Compound; Symmetry; Method; Remark; Formation enthalpy [eV per atom]
PdNi2P; Cmcm; HSE06; doubtful: it includes the strain energy of another functional's geometry; -0.6